Relaxed structures from a DFT study of a Si vacancy near the interface of SiO2 on Si0.75Ge0.25(110) strained to Si

They can include metastable forms and reference structures, such as a clean host or a free molecule. Learned potentials proposed many of the starting structures, and made any amorphous part.

A periodic cell (Ge24H6O73Si127), relaxed in r2SCAN:
230
Lattice="10.8886 0 0 0 11.5491 0 -0.1192 0.8476 31.2664" pbc="T T T"
Si 1.496 0.318 0.635
Si 7.93 2.151 0.647
Si 1.518 4.089 0.559
Si 7.963 6.075 0.627
Si 2.861 6.036 0.704
Si 1.463 7.897 0.668
Si 2.727 9.875 0.73
Si 6.615 0.207 0.841
Si 2.902 2.192 0.789
Si 6.68 4.128 0.842
Si 6.709 8.031 0.846
Si 8.07 9.934 0.808
Si -0.004 0.278 2.519
Si 9.487 2.179 2.475
Si 0.017 4.098 2.472
Si 9.488 6 2.473
Ge 0.007 7.928 2.588
Si 9.526 9.902 2.638
Si 4.023 6.028 2.75
Si 3.987 9.883 2.719
Si 5.35 0.224 2.791
Si 4.051 2.161 2.803
Ge 5.405 4.105 2.824
Ge 5.396 7.973 2.807
Si 8.154 2.161 4.487
Si 1.281 4.125 4.519
Si 8.197 6.007 4.512
Si 1.232 0.234 4.559
Si 6.779 0.253 4.638
Si 1.29 7.908 4.639
Ge 8.178 9.864 4.63
Ge 2.612 2.162 4.664
Si 6.847 4.096 4.681
Si 2.664 6.012 4.657
Si 6.814 7.906 4.695
Ge 2.64 9.865 4.661
Si 10.842 0.195 6.529
Ge 9.461 2.124 6.5
Ge -0.019 4.103 6.535
Si 9.493 6.038 6.488
Si 5.453 0.206 6.589
Ge 4.066 2.157 6.623
Si 5.457 4.098 6.582
Si 4.061 5.995 6.591
Si 5.425 7.918 6.605
Si 10.859 7.927 6.59
Si 4.072 9.847 6.593
Si 9.503 9.836 6.615
Ge 8.123 6.001 8.448
Si 8.12 2.134 8.486
Si 1.324 4.046 8.542
Si 6.764 4.048 8.514
Si 1.32 7.93 8.538
Si 2.722 9.805 8.53
Si 8.141 9.827 8.544
Ge 1.33 11.751 8.495
Si 6.787 11.751 8.526
Si 2.689 2.156 8.569
Ge 2.707 5.989 8.605
Si 6.737 7.935 8.563
Si 9.48 2.119 10.411
Ge 9.538 5.99 10.431
Si 4.006 2.134 10.502
Si -0.009 4.024 10.488
Ge 5.402 4.061 10.478
Si 0.022 7.936 10.517
Si 5.417 7.902 10.525
Si 4.021 9.773 10.494
Si 9.5 9.815 10.477
Ge 5.38 11.728 10.472
Si 10.84 11.744 10.464
Si 4.051 6.008 10.62
Si 8.067 2.08 12.289
Si 2.676 2.123 12.435
Si 6.755 4.016 12.423
Ge 8.122 5.965 12.404
Si 2.706 9.804 12.447
Si 1.372 11.723 12.353
Si 6.72 11.73 12.445
Si 1.321 4.037 12.461
Si 1.322 7.915 12.519
Si 6.714 7.883 12.488
Ge 8.138 9.8 12.455
Ge 2.719 5.974 12.687
Ge 9.484 2.055 14.158
Si 10.807 4.006 14.34
Si 9.522 5.978 14.321
Ge 0.062 11.683 14.327
Si 4.016 2.143 14.37
Si 5.427 4.021 14.361
Si 4.025 9.806 14.418
Si 9.538 9.78 14.405
Si 5.351 11.762 14.376
Si -0.002 7.854 14.478
Si 5.411 7.93 14.473
Ge 4.092 5.949 14.914
Ge 8.235 2.064 16.196
Si 6.889 3.993 16.156
Ge 8.063 6.066 16.185
Si 2.713 2.06 16.331
Si 8.152 9.95 16.277
Si 1.419 11.623 16.312
Si 6.718 11.779 16.283
Si 0.853 3.514 16.441
Si 6.773 8.081 16.379
Si 2.723 9.662 16.406
Ge 1.266 7.7 16.587
Si 10.007 2.409 17.746
Si 0.745 5.433 17.678
Si 4.371 5.941 17.871
Si 9.482 6.28 18.026
Si 5.689 3.985 18.109
Si 4.129 2.218 18.224
Si 9.403 10.189 18.224
Si 5.394 11.797 18.24
Si 0.079 11.889 18.22
Si 5.375 8.008 18.309
Si 10.605 8.256 18.327
Si 3.976 9.942 18.392
O 9.35 3.2 19.028
O 1.114 5.038 19.258
O 3.483 5.88 19.263
O 6.77 3.935 19.373
O 8.74 5.728 19.388
H 3.297 2.312 19.46
O 8.451 10.245 19.558
O 1.001 11.82 19.587
O 6.313 11.792 19.611
Si 8.323 4.21 19.767
O 6.088 7.677 19.781
O 3.069 10.19 19.763
Si 2.235 5.651 20.26
Si 0.441 8.067 20.547
Si 7.352 10.934 20.496
Si 1.782 10.792 20.569
O 1.689 7.049 20.85
O 0.852 9.559 21.026
O 8.534 4.04 21.347
Si 6.099 8.207 21.308
O 6.634 9.736 21.313
H 10.174 7.674 21.361
O 2.597 4.677 21.495
O 8.04 11.968 21.524
O 2.088 11.569 21.936
O 4.62 8.247 21.983
O 6.975 7.224 22.272
O 3.046 2.261 22.529
O 4.974 4.054 22.474
Si 3.367 3.838 22.634
Si 8.806 4.597 22.83
O 9.197 6.176 22.922
Si 7.68 0.882 23.028
O 6.534 2.011 23.023
Si 2.127 1.084 23.146
Si 8.107 7.263 23.449
Si 6.078 3.471 23.52
O 10.029 3.781 23.478
O 0.712 1.701 23.638
O 7.403 4.387 23.631
Si 4.448 8.395 23.589
O 8.43 8.855 23.646
O 9.01 1.376 23.766
O 7.067 11.178 23.807
O 3.238 9.377 23.968
Si 10.23 2.336 24.184
O 2.951 4.21 24.171
O 4.09 6.929 24.194
O 5.838 8.945 24.229
Si 7.256 9.711 24.409
O 2.769 11.894 24.447
H 0.425 9.355 24.782
O 0.84 10.218 24.815
O 5.339 3.408 24.971
O 7.837 6.814 25.003
Si 2.443 10.384 24.961
Si 3.875 3.894 25.483
Si 3.579 6.762 25.726
O 10.151 2.554 25.795
O 1.975 7.012 25.819
O 7.613 9.904 25.975
O 10.269 7.182 26.125
O 9.07 4.89 26.338
O 3.968 5.297 26.29
Si 8.799 6.482 26.27
O 3.23 2.756 26.425
O 2.908 10.118 26.499
H 6.708 12.25 26.459
O 4.347 7.899 26.564
Si 0.792 7.076 26.918
Si 9.482 3.454 26.963
Si 6.805 10.893 26.996
O 5.346 10.282 27.226
Si 4.077 9.319 27.29
O 8.154 2.806 27.64
O 8.101 7.053 27.61
O 1.401 1.347 27.775
Si 2.674 2.336 27.88
O 0.877 5.808 27.89
O 1.023 8.355 27.865
O 10.501 3.615 28.214
O 7.519 10.918 28.444
O 9.902 12.064 28.567
O 2.209 3.681 28.663
O 9.712 9.463 28.724
O 3.786 1.546 28.759
Si 0.82 4.498 28.813
O 3.846 8.9 28.845
O 7.413 4.967 28.934
Si 7.483 3.369 29.006
Si 7.417 6.567 28.986
Si 0.582 12.16 28.956
O 5.957 2.871 29.1
O 5.902 7.143 29.08
Si 0.39 9.217 29.058
O 1.151 10.648 29.123
Si 8.966 10.849 29.108
Si 4.805 2.082 29.896
Si 4.755 7.999 29.851
O 8.333 2.92 30.325
O 8.306 7.01 30.284
O 0.712 1.36 30.39
O 0.589 4.876 30.369
O 0.515 8.53 30.514
O 3.776 6.998 30.673
O 8.877 10.929 30.716
O 5.505 0.911 30.768
O 3.973 3.039 30.9
O 5.517 9.007 30.86
H 3.557 10.737 30.86
H 5.578 5.013 30.999

A periodic cell (Ge24H6O73Si127, charge -1, net moment 1 μB), relaxed in r2SCAN:
230
Lattice="10.8886 0 0 0 11.5491 0 -0.1192 0.8476 31.2664" pbc="T T T"
Si 1.495 0.324 0.623
Si 1.514 4.084 0.562
Si 7.924 2.16 0.668
Si 2.855 6.036 0.685
Si 7.955 6.081 0.671
Si 1.455 7.902 0.66
Si 2.721 9.881 0.716
Si 2.902 2.194 0.797
Si 6.71 8.048 0.841
Si 8.081 9.947 0.804
Si 6.62 0.212 0.858
Si 6.671 4.134 0.859
Si -0.007 0.298 2.501
Si 9.485 2.198 2.475
Si 0.012 4.115 2.463
Si 9.489 6.019 2.485
Ge 0.007 7.947 2.58
Si 9.529 9.921 2.629
Si 4.013 6.051 2.721
Si 3.975 9.903 2.705
Si 5.341 0.239 2.792
Si 4.045 2.175 2.806
Ge 5.387 4.125 2.826
Ge 5.385 7.998 2.785
Si 1.222 0.266 4.54
Si 8.143 2.188 4.476
Si 1.273 4.152 4.5
Si 8.188 6.036 4.505
Si 6.772 0.281 4.629
Si 2.652 6.042 4.615
Si 1.282 7.938 4.625
Ge 2.626 9.896 4.642
Ge 8.171 9.896 4.609
Ge 2.601 2.191 4.657
Si 6.839 4.125 4.673
Si 6.809 7.938 4.663
Si 10.831 0.239 6.505
Ge 9.445 2.162 6.485
Ge 10.853 4.139 6.506
Si 4.054 6.035 6.523
Si 9.479 6.076 6.475
Si 5.44 0.247 6.571
Ge 4.06 2.199 6.607
Si 5.449 4.14 6.568
Si 5.413 7.961 6.552
Si 10.842 7.969 6.565
Si 4.061 9.889 6.566
Si 9.494 9.882 6.588
Ge 8.105 6.051 8.428
Ge 1.322 0.26 8.466
Si 6.766 0.254 8.507
Si 2.683 2.209 8.548
Si 8.098 2.183 8.466
Si 1.314 4.094 8.498
Si 6.748 4.096 8.508
Ge 2.692 6.039 8.501
Si 1.308 7.981 8.498
Si 6.726 7.994 8.496
Si 2.705 9.86 8.497
Si 8.124 9.887 8.502
Si 9.458 2.18 10.386
Si -0.027 4.073 10.435
Ge 9.532 6.045 10.398
Si 5.394 7.965 10.425
Si 9.493 9.89 10.421
Si 10.829 11.815 10.429
Si 3.991 2.196 10.488
Ge 5.383 4.128 10.47
Si 4.024 6.073 10.476
Si -0.001 8.006 10.469
Si 3.996 9.839 10.46
Ge 5.362 11.789 10.456
Si 8.036 2.169 12.265
Si 1.331 11.808 12.34
Si 2.656 2.198 12.42
Si 1.312 4.119 12.382
Si 6.72 4.093 12.441
Ge 8.106 6.027 12.359
Si 1.304 7.977 12.446
Si 6.719 7.961 12.352
Si 2.672 9.884 12.415
Ge 8.134 9.875 12.389
Si 6.716 11.805 12.422
Ge 2.723 6.051 12.484
Ge 9.406 2.186 14.17
Si 5.359 7.917 14.239
Si 4.03 2.247 14.343
Si 10.814 4.087 14.283
Si 9.501 6.042 14.284
Si 4.055 9.862 14.341
Ge -0.018 11.798 14.307
Si 5.342 4.199 14.352
Si -0.021 7.92 14.417
Si 9.504 9.845 14.36
Si 5.342 11.851 14.354
Ge 3.843 6.076 14.709
Ge 8.149 2.243 16.241
Si 6.73 4.171 16.248
Ge 8.074 6.128 16.179
Si 6.677 8.08 16.16
Si 8.05 9.977 16.198
Si 1.431 11.711 16.225
Si 2.758 2.142 16.318
Si 2.693 9.74 16.292
Si 6.705 11.876 16.28
Si 0.891 3.582 16.375
Ge 1.288 7.761 16.494
Si 0.917 5.524 17.587
Si 4.861 8.007 17.627
Si 10.067 2.453 17.687
Si 9.581 6.277 17.986
Si 9.375 10.194 18.093
Si 0.066 11.885 18.105
Si 5.363 11.849 18.238
Si 4.153 2.337 18.276
Si 10.618 8.294 18.263
Si 3.884 10.042 18.291
Si 5.756 4.136 18.397
O 9.625 3.196 19.092
O 1.604 5.151 19.054
Si 5.033 6.311 19.174
O 8.839 5.687 19.342
O 7.016 3.713 19.416
H 3.245 2.324 19.464
O 8.489 10.327 19.462
O 0.889 11.759 19.54
O 6.197 11.625 19.65
O 3.012 10.208 19.7
Si 8.531 4.163 19.782
O 3.699 6.249 20.104
O 6.154 6.993 20.173
Si 2.227 5.714 20.44
Si 7.326 10.79 20.441
Si 0.262 8.093 20.531
Si 1.718 10.773 20.522
O 1.271 6.887 20.996
O 0.861 9.511 21.043
O 6.767 9.44 21.149
H 9.877 7.902 21.248
O 8.758 4.084 21.368
Si 6.127 7.984 21.436
O 7.955 11.816 21.522
O 2.389 4.58 21.597
O 2.021 11.577 21.885
O 4.647 8.277 22.05
O 4.896 4.045 22.446
O 3.033 2.211 22.612
O 6.894 7.15 22.596
Si 3.293 3.799 22.676
O 6.496 2.002 22.927
Si 8.852 4.622 22.871
Si 7.623 0.849 22.981
O 9.226 6.203 23.036
Si 2.068 1.032 23.142
Si 6.053 3.463 23.444
O 7.384 4.376 23.54
O 0.656 1.661 23.638
O 10.02 3.798 23.609
Si 8.125 7.246 23.622
Si 4.446 8.392 23.647
O 8.956 1.392 23.689
O 8.407 8.851 23.785
O 7.022 11.186 23.836
O 3.172 9.306 23.993
Si 10.182 2.3 24.196
O 2.945 4.193 24.225
O 4.131 6.908 24.239
O 5.781 9.006 24.344
O 2.683 11.817 24.442
Si 7.219 9.739 24.485
H 0.38 9.255 24.819
O 5.364 3.389 24.923
O 0.782 10.123 24.889
Si 2.385 10.315 24.983
O 7.849 6.766 25.15
Si 3.92 3.867 25.493
O 10.087 2.442 25.819
Si 3.633 6.73 25.771
O 2.029 6.971 25.882
O 7.587 9.977 26.042
O 10.316 7.134 26.138
O 4.036 5.262 26.318
O 3.306 2.715 26.443
O 9.119 4.839 26.404
Si 8.861 6.431 26.362
H 6.614 0.751 26.518
O 2.898 10.076 26.512
O 4.386 7.881 26.605
Si 9.489 3.379 26.995
Si 0.826 7.037 26.953
Si 6.758 10.948 27.056
Si 4.073 9.301 27.316
O 5.319 10.295 27.301
O 8.147 2.776 27.678
O 8.208 7.034 27.704
O 1.434 1.319 27.752
Si 2.708 2.303 27.881
O 0.874 5.761 27.915
O 1.013 8.319 27.902
O 10.536 3.528 28.223
O 7.505 10.988 28.488
O 9.916 12.077 28.552
O 2.235 3.65 28.657
O 9.693 9.484 28.712
O 3.796 1.509 28.783
Si 0.834 4.441 28.823
O 3.828 8.87 28.864
Si 0.598 12.154 28.939
Si 7.474 3.359 29.033
O 7.408 4.957 28.952
Si 7.445 6.555 29.037
O 5.948 2.868 29.114
O 5.933 7.149 29.09
Si 0.365 9.214 29.062
O 1.145 10.636 29.111
Si 8.968 10.879 29.111
Si 4.805 2.071 29.916
Si 4.767 7.986 29.857
O 8.33 2.917 30.347
O 8.325 6.988 30.336
O 0.736 1.366 30.364
O 0.589 4.825 30.372
O 0.471 8.545 30.526
O 3.795 6.974 30.669
O 8.903 10.955 30.72
O 5.511 0.907 30.786
H 3.547 10.746 30.842
O 3.971 3.039 30.905
O 5.521 9.012 30.85
H 5.586 5.024 30.999

A periodic cell (Ge24H6O73Si127, charge -2), relaxed in r2SCAN:
230
Lattice="10.8886 0 0 0 11.5491 0 -0.1192 0.8476 31.2664" pbc="T T T"
Si 1.493 0.32 0.63
Si 1.508 4.095 0.557
Si 7.965 6.075 0.623
Si 7.93 2.156 0.656
Si 2.859 6.039 0.687
Si 1.457 7.899 0.657
Si 2.726 9.877 0.723
Si 2.896 2.2 0.795
Si 6.678 4.132 0.845
Si 6.71 8.032 0.839
Si 8.073 9.934 0.808
Si 6.624 0.21 0.868
Si 0 0.287 2.514
Si 9.491 2.188 2.473
Si 0.018 4.108 2.471
Si 9.487 6.009 2.466
Ge 0.011 7.935 2.579
Si 9.531 9.909 2.631
Si 4.021 6.036 2.725
Si 3.986 9.889 2.712
Si 5.345 0.233 2.801
Si 4.042 2.168 2.808
Ge 5.401 4.112 2.822
Ge 5.399 7.98 2.798
Si 8.158 2.17 4.485
Si 1.278 4.136 4.518
Si 8.2 6.018 4.508
Si 1.233 0.245 4.556
Si 6.779 0.265 4.641
Si 2.665 6.024 4.626
Si 1.29 7.919 4.63
Ge 8.181 9.877 4.623
Ge 2.611 2.175 4.671
Si 6.849 4.106 4.675
Si 6.818 7.918 4.687
Ge 2.642 9.875 4.655
Si 10.847 0.209 6.527
Ge 9.462 2.137 6.499
Ge -0.019 4.117 6.537
Si 4.066 6.009 6.542
Si 9.49 6.052 6.488
Si 5.454 0.222 6.59
Ge 4.068 2.174 6.626
Si 5.463 4.113 6.576
Si 5.43 7.933 6.593
Si 10.86 7.943 6.579
Si 4.075 9.861 6.587
Si 9.505 9.854 6.609
Si 8.119 2.151 8.485
Si 1.328 4.064 8.541
Si 6.765 4.063 8.513
Ge 2.716 6.006 8.533
Ge 8.125 6.019 8.453
Si 1.326 7.948 8.518
Si 2.73 9.826 8.527
Si 8.14 9.852 8.534
Ge 1.335 11.769 8.495
Si 6.783 11.771 8.527
Si 2.696 2.174 8.573
Si 6.74 7.958 8.554
Si 9.482 2.142 10.408
Ge 9.54 6.012 10.438
Si 4.007 2.154 10.512
Si -0.009 4.04 10.489
Ge 5.411 4.08 10.481
Si 4.053 6.03 10.515
Si 5.421 7.925 10.512
Si 0.019 7.967 10.492
Si 4.025 9.802 10.496
Si 9.499 9.84 10.464
Ge 5.396 11.755 10.488
Si 10.838 11.766 10.46
Si 8.103 2.127 12.312
Si 2.667 2.147 12.443
Si 6.758 4.037 12.443
Ge 8.125 5.989 12.415
Si 2.696 9.841 12.442
Si 1.349 11.752 12.362
Si 1.326 4.077 12.454
Ge 2.737 6.008 12.514
Si 1.321 7.936 12.472
Si 6.711 7.906 12.486
Ge 8.151 9.809 12.451
Si 6.765 11.764 12.452
Ge 9.512 2.14 14.21
Si 5.351 4.119 14.32
Ge 0.028 11.705 14.348
Si 4.037 2.171 14.362
Si -0.023 4.086 14.397
Si 9.503 6.003 14.351
Si 5.338 7.876 14.412
Si 4.063 9.833 14.388
Si 9.528 9.771 14.424
Si 5.381 11.797 14.368
Si 0.019 7.857 14.458
Ge 3.853 5.973 14.734
Ge 8.201 2.201 16.229
Si 6.766 4.111 16.17
Si 2.705 2.107 16.3
Ge 8.068 6.104 16.251
Si 8.088 9.905 16.283
Si 1.463 11.656 16.278
Si 6.763 11.82 16.276
Si 6.654 8.043 16.358
Si 2.756 9.702 16.363
Si 0.917 3.721 16.548
Ge 1.345 7.745 16.525
Si 1.903 5.555 17.604
Si 10.055 2.471 17.752
Si 9.738 5.958 17.914
Si 0.057 11.869 18.132
Si 4.144 2.187 18.201
Si 5.636 4.025 18.202
Si 9.441 10.076 18.183
Si 5.414 11.771 18.215
Si 5.284 7.933 18.325
Si 10.625 8.086 18.266
Si 4.162 5.874 18.417
Si 3.973 9.931 18.381
O 9.395 3.031 19.155
O 1.434 5.229 19.226
O 8.887 5.603 19.329
H 3.281 2.233 19.425
O 6.828 3.876 19.367
O 0.932 11.818 19.549
O 8.552 10.229 19.573
O 6.367 11.741 19.575
O 3.028 10.214 19.738
Si 8.381 4.141 19.761
O 6.153 7.727 19.755
O 3.765 5.987 20.062
Si 2.248 5.719 20.548
Si 0.334 8.056 20.53
Si 1.716 10.787 20.513
Si 7.414 10.909 20.464
O 0.788 9.556 20.988
O 1.481 7.026 21.11
H 9.977 7.806 21.279
Si 6.135 8.215 21.28
O 6.701 9.733 21.329
O 8.533 4.029 21.363
O 8.052 11.965 21.52
O 2.326 4.62 21.747
O 1.997 11.55 21.915
O 4.658 8.266 21.976
O 6.987 7.227 22.273
O 4.865 4.051 22.527
O 3.014 2.209 22.622
Si 3.266 3.797 22.746
Si 8.779 4.598 22.83
O 9.2 6.168 22.944
Si 7.634 0.883 23
O 6.491 2.02 22.979
Si 2.051 1.031 23.143
Si 8.116 7.27 23.442
Si 6.034 3.473 23.503
O 9.978 3.775 23.525
O 0.631 1.649 23.636
O 7.351 4.403 23.605
Si 4.472 8.37 23.574
O 8.436 8.867 23.653
O 8.931 1.379 23.805
O 7.015 11.181 23.789
O 3.254 9.346 23.956
H 0.422 9.64 24.111
Si 10.173 2.32 24.195
O 4.114 6.903 24.194
O 2.915 4.142 24.305
O 5.843 8.925 24.253
Si 7.246 9.72 24.392
O 2.655 11.815 24.448
O 0.834 9.904 24.938
O 5.36 3.378 24.99
O 7.837 6.821 25.002
Si 2.407 10.292 24.957
Si 3.918 3.864 25.553
Si 3.612 6.737 25.729
O 10.131 2.522 25.814
O 2.009 6.964 25.834
O 7.61 9.936 25.959
O 10.276 7.124 26.121
O 9.029 4.861 26.335
O 4.036 5.289 26.323
Si 8.796 6.461 26.259
H 6.686 0.722 26.463
O 3.318 2.726 26.522
O 2.885 10.089 26.499
O 4.364 7.892 26.56
Si 0.802 7.061 26.9
Si 9.462 3.438 26.967
Si 6.79 10.907 26.979
O 5.33 10.293 27.204
Si 4.074 9.311 27.277
O 8.105 7.035 27.605
O 8.139 2.784 27.652
O 1.396 1.341 27.78
Si 2.675 2.315 27.935
O 0.89 5.798 27.892
O 1.012 8.334 27.862
O 10.484 3.617 28.214
O 7.504 10.918 28.431
O 9.892 12.056 28.554
O 2.19 3.662 28.699
O 9.696 9.456 28.715
O 3.748 1.506 28.843
Si 0.806 4.496 28.818
O 3.851 8.903 28.835
O 7.383 4.954 28.925
Si 7.46 3.356 29.009
Si 7.414 6.555 28.978
Si 0.375 9.204 29.044
Si 0.569 12.148 28.953
O 5.935 2.847 29.095
O 5.903 7.144 29.069
O 1.137 10.636 29.108
Si 8.951 10.844 29.095
Si 4.757 7.999 29.841
Si 4.801 2.071 29.932
O 8.314 2.916 30.326
O 8.305 6.992 30.274
O 0.694 1.346 30.386
O 0.565 4.877 30.372
O 0.5 8.53 30.506
O 3.771 6.996 30.649
O 8.862 10.932 30.701
O 5.513 0.906 30.795
O 5.518 9.005 30.849
H 3.548 10.741 30.846
O 3.991 3.054 30.926
H 5.587 5.019 30.991

A periodic cell (Ge24H6O73Si127, charge -2), relaxed in r2SCAN:
230
Lattice="10.8886 0 0 0 11.5491 0 -0.1192 0.8476 31.2664" pbc="T T T"
Si 1.484 0.338 0.626
Si 1.499 4.107 0.566
Si 7.956 6.096 0.626
Si 1.45 7.915 0.648
Si 7.92 2.183 0.671
Si 2.848 6.053 0.696
Si 2.716 9.897 0.719
Si 2.887 2.218 0.81
Si 6.699 8.056 0.835
Si 8.065 9.958 0.808
Si 6.623 0.235 0.897
Si 6.665 4.157 0.851
Si 10.877 0.328 2.512
Si 9.481 2.23 2.481
Si 0.006 4.148 2.48
Si 9.474 6.049 2.469
Ge 0 7.974 2.571
Si 9.521 9.948 2.63
Si 4.001 6.075 2.735
Si 3.97 9.928 2.711
Si 5.328 0.273 2.816
Si 4.023 2.206 2.828
Ge 5.38 4.152 2.825
Ge 5.382 8.018 2.794
Si 8.138 2.228 4.487
Si 1.259 4.194 4.533
Si 8.178 6.073 4.504
Si 1.212 0.301 4.561
Si 2.645 6.081 4.636
Si 1.27 7.975 4.625
Ge 8.162 9.935 4.62
Si 6.761 0.323 4.651
Ge 2.588 2.231 4.69
Si 6.826 4.162 4.678
Si 6.799 7.975 4.685
Ge 2.621 9.931 4.652
Si 10.82 0.283 6.53
Ge 9.437 2.211 6.502
Si 9.462 6.124 6.483
Si 5.429 0.299 6.594
Si 5.438 4.185 6.579
Ge 10.844 4.192 6.552
Si 4.043 6.083 6.551
Si 5.408 8.008 6.591
Si 10.83 8.016 6.566
Si 4.054 9.936 6.582
Si 9.476 9.928 6.611
Ge 4.04 2.249 6.651
Ge 8.092 6.104 8.444
Ge 1.306 0.31 8.499
Si 6.75 0.317 8.531
Si 8.094 2.24 8.487
Si 6.734 4.148 8.519
Ge 2.688 6.096 8.54
Si 1.298 8.038 8.497
Si 2.697 9.918 8.51
Si 8.108 9.945 8.536
Si 2.659 2.268 8.603
Si 1.296 4.159 8.566
Si 6.71 8.048 8.556
Si 9.471 2.24 10.402
Ge 9.511 6.117 10.421
Ge 5.341 0.321 10.478
Si 10.82 0.318 10.472
Si -0.036 4.143 10.527
Ge 5.372 4.182 10.485
Si 4.015 6.132 10.528
Si 5.37 8.041 10.502
Si -0.013 8.071 10.46
Si 3.979 9.914 10.48
Si 9.468 9.948 10.463
Si 3.954 2.269 10.559
Si 8.077 2.236 12.281
Si 6.715 0.35 12.422
Si 6.749 4.147 12.422
Ge 8.047 6.143 12.354
Si 1.277 8.052 12.432
Si 2.658 9.949 12.429
Ge 8.111 9.96 12.448
Si 1.321 11.87 12.392
Si 2.635 2.266 12.532
Si 1.283 4.196 12.525
Ge 2.695 6.123 12.528
Si 6.651 8.059 12.473
Ge 9.453 2.252 14.194
Si 5.367 4.222 14.303
Si 9.422 6.21 14.26
Si 5.346 11.896 14.341
Si 10.697 4.261 14.404
Si 0.005 8.039 14.412
Si 5.264 7.99 14.39
Si 9.514 9.913 14.411
Si 4.016 9.967 14.37
Ge 0.027 11.874 14.4
Si 4.046 2.309 14.451
Ge 3.828 6.058 14.741
Ge 7.952 6.166 16.147
Ge 8.139 2.186 16.204
Si 6.745 4.119 16.177
Si 6.737 11.814 16.223
Ge 1.587 7.804 16.262
Si 6.578 8.095 16.337
Si 8.069 9.917 16.27
Si 2.681 9.959 16.314
Si 1.496 11.985 16.342
Si 2.937 2.332 16.564
Si 0.088 4.373 16.758
Si 2.214 4.412 17.611
Si 9.907 2.43 17.803
Si 9.64 6.08 17.75
Si -0.061 8.062 18.02
Si 9.499 9.987 18.114
Si 5.551 11.66 18.23
Si 0.045 11.859 18.151
Si 5.685 4.044 18.256
Si 4.091 5.772 18.319
Si 5.172 7.889 18.284
Si 3.954 9.95 18.338
Si 4.392 2.081 18.385
O 9.206 2.915 19.212
O 1.725 4.273 19.25
O 9.065 5.565 19.221
O 6.833 4.117 19.454
O 6.614 11.557 19.489
H 3.529 2.114 19.608
O 8.767 10.046 19.614
O 0.818 11.629 19.61
O 6.046 7.628 19.715
O 3.083 10.287 19.729
Si 8.411 4.198 19.772
O 3.601 5.921 19.926
Si 0.322 7.846 20.304
Si 2.192 5.305 20.424
Si 1.705 10.625 20.519
Si 7.59 10.738 20.454
O 1.148 6.495 20.735
O 1.012 9.212 20.908
H 9.915 7.747 21.004
Si 6.144 8.108 21.247
O 6.792 9.591 21.279
O 8.631 4.146 21.357
O 8.168 11.808 21.534
O 2.39 4.495 21.81
O 4.683 8.196 21.971
O 1.866 11.376 21.957
O 7.012 7.131 22.25
O 4.91 3.906 22.524
O 3.043 2.036 22.574
Si 3.32 3.619 22.756
O 6.608 1.964 22.921
Si 8.834 4.591 22.863
Si 7.706 0.786 22.982
O 9.255 6.157 23.018
Si 2.035 0.909 23.136
Si 6.106 3.385 23.494
O 9.999 3.707 23.535
Si 8.115 7.226 23.452
O 7.391 4.36 23.597
Si 4.483 8.291 23.568
O 8.429 8.822 23.644
O 0.669 1.609 23.667
O 8.987 1.273 23.819
O 7.006 11.123 23.765
O 3.251 9.251 23.937
H 0.423 9.517 24.115
Si 10.195 2.257 24.216
O 4.129 6.826 24.192
O 2.974 3.95 24.315
O 5.844 8.862 24.252
Si 7.24 9.67 24.389
O 2.654 11.712 24.444
O 0.835 9.797 24.936
Si 2.407 10.19 24.947
O 5.44 3.276 24.987
O 7.817 6.789 25.015
Si 3.995 3.755 25.559
Si 3.631 6.656 25.73
O 10.119 2.479 25.83
O 2.028 6.891 25.853
O 7.611 9.904 25.95
O 10.281 7.086 26.102
O 9.028 4.829 26.336
O 4.074 5.202 26.293
Si 8.797 6.431 26.26
H 6.642 12.226 26.434
O 2.895 9.998 26.484
O 3.416 2.642 26.566
O 4.383 7.809 26.567
Si 0.801 7.03 26.897
Si 9.455 3.407 26.978
Si 6.78 10.871 26.967
O 5.337 10.221 27.203
Si 4.085 9.235 27.27
O 8.122 7.016 27.61
O 8.128 2.767 27.667
O 1.407 1.326 27.773
O 0.994 8.319 27.844
O 0.865 5.785 27.911
Si 2.692 2.286 27.954
O 10.483 3.589 28.22
O 7.504 10.918 28.412
O 9.893 12.052 28.544
O 2.195 3.655 28.671
O 9.688 9.454 28.716
Si 0.803 4.472 28.821
O 3.839 8.854 28.829
O 3.726 1.482 28.909
O 7.379 4.946 28.926
Si 0.571 12.139 28.945
Si 7.447 3.349 29.019
Si 7.421 6.547 28.983
Si 0.369 9.195 29.03
O 5.919 2.845 29.103
O 5.911 7.138 29.078
O 1.134 10.625 29.091
Si 8.946 10.846 29.089
Si 4.759 7.985 29.85
Si 4.794 2.079 29.964
O 8.299 2.921 30.34
O 8.308 6.99 30.28
O 0.694 1.345 30.374
O 0.568 4.851 30.376
O 0.501 8.528 30.495
O 3.782 6.989 30.673
O 8.842 10.95 30.692
O 5.512 0.922 30.827
O 5.513 9.018 30.838
H 3.539 10.762 30.841
O 3.991 3.079 30.949
H 5.585 5.039 30.989
